{"formula": "ZnIn2Se3S", "sg": "No. 8", "xc": "hybrid DFT (HSE06)", "hole mass (harmonic mean over directions) [m_e]": 0.388, "energy of mixing from ZnIn2Se4 and ZnIn2S4 in the P-42m structure [meV/atom]": 2.829}
{"formula": "NbW3Mo2", "sg": "No. 74", "case": "(110) surface, 6.1 Å slab", "xc": "DFT (r2SCAN)", "work function [eV]": 3.92}